first TS in the Si-O bond-breaking reaction of HF2⁻(aq) with the SiO2 model cluster Si(OSiH3)(OH)2-OSiH3, 2 further explicit waters, etchant at 1 mol/L, associative path; at this point: Si-F forms by ωB97M-V/SMD//B3LYP-D4 => Si-O Wiberg bond order (bond to the leaving group) 0.62, central Si atomic charge (IAO) 1.90 e, leaving O atom charge (IAO) -1.01 e, Si-F Wiberg bond order (forming bond) 0.22